Calculated properties

| formula | symmetry | system | functional | valence band maximum below the vacuum level [eV] |
|---|---|---|---|---|
| ordered Mg0.25Cd0.5Zn0.25Te (110) | I-4, #82 | top layer CdZnTe2, then Te, from the bulk band edges | HSE | 5.96 |
| MnIn2SnO6 | R3 | (11-20) surface, ending in O over O, O and MnIn2Sn, from the bulk band edges | r2SCAN+U | 6.23 |